Computed values

compound  symmetry  system  method  remark  result
Bi3InTe4 (bismuth indium telluride)  Pm, #6  -  r2SCAN+rVV10  -  cell volume per atom 34 A^3/atom
InAsSe  Pnma, #62  -  r2SCAN+rVV10  -  lattice thermal conductivity along the a axis at 300 K from the Boltzmann transport equation with r2SCAN 4.19 W/m-K; lattice thermal cond. κ_latt ∥ b (T = 300 K, r2SCAN, Boltzmann eq.) 10.93 W/m-K; κ_L along c at 300 K (r2SCAN-BTE) 0.93 W/m-K; phonon mean free path at 50% cumulative lattice thermal conductivity at 300 K (BTE, r2SCAN) 49.4 nm; average LTC at 300 K excluding isotope scattering, from r2SCAN Boltzmann transport calculations 5.39 W/m-K; 4-phonon to total scattering rate ratio for heat-carrying modes (phonon BTE, r2SCAN, 300 K) 10.0 %
Sc5SiS4  I4/m, #87  -  DFT-r2SCAN  -  G 64 GPa; E 157 GPa
Y3InS6 (yttrium indium sulfide)  Pnnm, #58  -  DFT-r2SCAN  -  ρ 4.45 g/cm^3; E_hull (compound itself excluded from the hull) 12 meV/atom; cohesive energy per atom 5.24 eV atom⁻¹
SrCa2Mg intermetallic  P4mm, #99  -  phonons alone in r2SCAN, at 300 K  -  r2SCAN electron mean free path at 300 K, including any spin-orbit correction 11.5 nm; r2SCAN electron-phonon resistivity at 300 K, SOC-corrected where applicable 15.50 μΩ-cm
MgZn4O5  Cmc21  -  DFT-r2SCAN  without LO-TO splitting  highest phonon wavenumber at q = 0 (without LO–TO splitting) 591 cm^-1
CaV4S8 (calcium vanadium sulfide)  Cm, #8  -  DFT-r2SCAN  -  calculated bandgap energy 0.1 eV
Gd2Ni2O5 (gadolinium nickel oxide)  Cc, #9  temperature: 300  Boltzmann equation in r2SCAN+U  -  mean relative phonon linewidth at 300 K (r2SCAN+U) 2.3 %; coherence fraction κ_C/κ_L at 300 K (r2SCAN+U, BTE) 8.00 %
Cs2MnS2 (cesium manganese sulfide)  Ibam, #72  -  DFT-r2SCAN  -  calculated bandgap energy 2.7 eV
hP16-WB3  P63/mmc  -  DFT-r2SCAN  -  incompressibility 299 GPa
Li2BaMg10 intermetallic  Fmmm, #69  (021) surface  DFT-r2SCAN  -  surface energy γ 0.7 J/m2
Tm6Ni2Ga intermetallic  Immm, #71  -  DFT-r2SCAN  -  cell volume per atom 23 A^3/atom
Sr2IrO4 (strontium iridium oxide)  I4/mmm, #139  -  r2SCAN, with independent particles  -  k (film, λ = 248 nm) 0.41; refractive index n of the film at 248 nm 2.36
HfTa3C4 (hafnium tantalum carbide)  Pm-3m, #221  -  Eliashberg theory (on r2SCAN's linear response, with PBEsol's spin-orbit correction)  -  coherence length ξ of the defect-free superconductor from r2SCAN, with any correction for spin-orbit interaction 77 nm; product λ⟨ω²⟩ of EPC constant and mean square phonon frequency in r2SCAN, with any SOC correction 1200 meV²; r2SCAN logarithmically averaged phonon energy ħω_log, with the spin-orbit coupling correction if any 20.3 meV
YRh2B2C  I4/mmm  (110) surface  DFT-r2SCAN  -  surface energy γ 1.8 J/m2
CrZn5  Cmmm  -  DFT-PBEsol  -  PBEsol orientation-averaged coefficient of linear thermal expansion α at 300 K in the full quasiharmonic approximation 23.1 10⁻⁶/K; PBEsol share of the thermal expansion from γ > 0 modes offset by γ < 0 modes at 300 K 0.00 %
HgPb2Sb2 (mercury lead antimonide)  R-3m, #166  -  r2SCAN+rVV10  -  middle principal plasma frequency normalised by the highest 0.99; solar-weighted absorptance of a planar surface 16 %; light transmittance τ_v of a layer of thickness 10 nm under daylight illumination 18 %; localised surface plasmon Q factor (−ε_1/ε_2) for 633 nm light 1.22; power reflection coefficient at 633 nm 80 %; variation of reflectance R with polarisation at 633 nm 8 points
Rb2HfTe3O12  R-3m, #166  temperature: 300, mass of: Rb, mass: 132.9  Boltzmann equation in r2SCAN, with Rb's mass set to 132.9  -  orientation-averaged phonon thermal conductivity at 300 K from the Boltzmann transport equation using r²SCAN and a modified mass for one element 2.66 W/m-K; lattice thermal conductivity along the most conductive direction at 300 K (BTE, r2SCAN, atomic mass of one element changed) 2.89 W/m-K; κ_lat along the lowest-conductivity axis (T = 300 K, BTE, r²SCAN, mass of one atomic species changed) 2.19 W/m-K; r2SCAN-BTE phonon thermal conductivity anisotropy factor (highest/lowest direction) at 300 K after changing the atomic mass of one element 1.32; isotopically pure average lattice thermal conductivity at 300 K (r2SCAN, BTE, one element's mass changed) 2.68 W/m-K; mean relative phonon linewidth at 300 K (BTE, r2SCAN, one element's mass changed) 2.97 %
Hf2CAs  P63/mmc, #194  -  DFT-r2SCAN  -  cell volume per atom 16 A^3/atom
NiFeS4  P21/c  -  DFT-r2SCAN  -  cell volume per atom 14 A^3/atom
Gd3GaO  Pnma  temperature: 300  Boltzmann equation in r2SCAN  -  mean fractional phonon linewidth ⟨Γ/ω⟩ at T = 300 K from r²SCAN 2.3 %; fractional contribution of intermode tunnelling to κ_ph at T = 300 K from the phonon Boltzmann equation in r2SCAN 7.60 %
Ti3Cu2 intermetallic  I4/mmm, #139  -  DFT-r2SCAN  -  spread of the SC gap Δ(k) over the FS (r2SCAN, incl. any SOC correction) 94 %; clean-limit London penetration depth (r2SCAN, with any spin-orbit correction) 89 nm; coherence length ξ of the defect-free superconductor from r2SCAN, with any correction for spin-orbit interaction 4 nm; product λ⟨ω²⟩ of EPC constant and mean square phonon frequency in r2SCAN, with any SOC correction 450 meV²; r2SCAN logarithmically averaged phonon energy ħω_log, with the spin-orbit coupling correction if any 11.6 meV
ZrTe4 (zirconium telluride)  P4/mcc, #124  -  r2SCAN+rVV10  -  ρ 6.30 g/cm^3; E_hull (compound itself excluded from the hull) 20 meV/atom; cohesive energy per atom 3.83 eV atom⁻¹; electronic density of states at the Fermi level N(E_F) 0.23 per eV per atom
Ti3TaC4 (titanium tantalum carbide)  Pm-3m, #221  -  DFT-r2SCAN  -  transport spin polarisation P_t (negative for minority spin) 0.00 %; minimum plasma frequency over all directions 5.21 eV; maximum plasma frequency over all directions 5.21 eV; resistivity–mean free path product 13.2 10⁻¹⁶ Ω m²; resistivity × electron MFP, best axis 13.2 10⁻¹⁶ Ω m²; ρλ along the worst axis 13.2 10⁻¹⁶ Ω m²